First-principles data

Nb2GaC [R-3m], (11-20) surface, 4.7 Å film
functional: DFT-HSE06
remark: doubtful: it includes the strain energy of another functional's geometry
γ_surf: 2.51 J/m²

Hf4ZrS5Se5 [Cm], sheet, 2 layers
functional: optB88-vdW
remark: doubtful
VBM depth below vacuum: 6.17 eV

GaZnSc₂ [P4/mmm], Pb-for-Ga substitution, on 1 of 8 sublattice sites
functional: PET-OMat-S (machine-learned potential)
ΔE_sub: 0.78 eV

Ti₂ZrHf₂S₁₀ [P3̄m1], neutral Ti monovacancy, relative to the pure elements, supercell of 45 atoms
functional: HSE06+D3(BJ)
remark: doubtful: it includes the strain energy of another functional's geometry
defect formation energy: 5.92 eV

MoW₆ [Fmmm], (0 0 1) facet, 15.6 Å thick film
functional: PET-MAD-S 1.6 (machine-learned potential)
γ_surf: 3.52 J/m²

CuScSSe [C2/m], (1 1 0) facet, 10.7 Å thick film
functional: DFT (LDA)
VBM depth below vacuum: 5.55 eV

Cu₂RuSc₈ [C2/m], (1 1 0) facet, 8.9 Å thick film
functional: DFT-HSE06
remark: doubtful: it includes the strain energy of another functional's geometry
γ_surf: 1.58 J/m²

YScZnIn [F-43m], (110) surface, 5.0 Å film
functional: HSE12s
calculated bandgap: 0.00 eV

Sn₉La₂Mg [P4/mmm], As-for-Sn substitution (site 3 of 4), on 1 of 18 sublattice sites
functional: rev-vdW-DF2
ΔE_sub: -0.06 eV

Fe₂BaSe₄ [I4/m], (1 0 1) facet, 4.3 Å thick film
functional: DFT-r2SCAN
remark: not the ground state; doubtful
γ_surf: 0.42 J/m²

TaAuAg [P4/nmm]
functional: PET-MAD-S 1.6 (machine-learned potential)
elastic stiffness constant C44: 43.58 GPa
VRH Poisson's ratio: 0.416
longitudinal wave velocity of the polycrystalline aggregate: 3.228 km s⁻¹
polycrystalline shear wave velocity: 1.225 km s⁻¹
Θ_D (elastic): 158.9 K

IrRuSrO₆ [P312]
functional: DFT-r2SCAN
remark: doubtful
volume: 13.9 Å³/atom

Pt₃TiTe₈ [P3̄m1], neutral antisite Ti on the Pt sublattice (site 1 of 2), 36 atoms/cell
functional: HSE06+D3(BJ)
average DOS within approximately ±0.4 eV of the Fermi level: 0.382 states/eV per atom

ordered SnS₁.₂Se₀.₈ [Cm], P-for-Se substitution (site 3 of 4), on 1 of 8 sublattice sites
functional: DFT (LDA)
remark: doubtful: it includes the strain energy of another functional's geometry
ΔE_sub: 1.62 eV

K2TeBr4I2 [C2/m], neutral I vacancy, 36-atom cell
functional: SOGGA
net spin magnetic moment per cell: 0.998 μ_B
maximum local spin moment: 0.295 μ_B

Co₃Ti₂Ge [P6₃/mmc], (101̄0) facet, 12.5 Å thick film
functional: DFT-HSE06
E_vac − E_F: 4.08 eV

potassium difluorophosphate (KPO₂F₂) [Pnma], neutral O interstitial, relative to the pure elements, supercell of 24 atoms
functional: SCAN+rVV10
remark: doubtful: it includes the strain energy of another functional's geometry
defect formation energy: 1.67 eV

Zr3Ti4NiSi8 [Pm]
functional: BLYP
remark: doubtful: the average over energy may be far from the value at the Fermi level itself, and can even change the other way
average DOS within approximately ±0.4 eV of the Fermi level: 0.505 states/eV per atom

GaBa₄ [I4/m]
functional: PET-MAD-S 1.6 (machine-learned potential)
remark: without LO-TO splitting
highest phonon wavenumber at q = 0 (without LO–TO splitting): 109 cm-1

RbSbS₂ [P1̄], Pb-for-Sb substitution (site 2 of 2), 25% Pb doping
functional: DFT-r2SCAN
calculated largest E_g near the Fermi energy: 1.887 eV
calculated occupied-unoccupied gap: 0.000 eV

ordered Ga₀.₂₅Al₀.₇₅Sb [I4̄2m], neutral Sb monovacancy, relative to the pure elements, supercell of 32 atoms
functional: r2SCAN+SOC
remark: doubtful: it includes the strain energy of another functional's geometry
defect formation energy: 3.51 eV

TiZrGeSi₃ [C222₁]
functional: DFT-r2SCAN
average DOS within approximately ±0.4 eV of the Fermi level: 0.354 states/eV per atom

Al₆C₃N₂ [R3̄m], H-for-N substitution, on 1 of 8 sublattice sites
functional: r2SCAN+D4
calculated largest E_g near the Fermi energy: 0.727 eV
calculated occupied-unoccupied gap: 0.727 eV

AlPrGe [I4₁md], (1 1 0) facet, 4.4 Å thick film
functional: DFT-PBEsol
γ_surf: 1.12 J/m²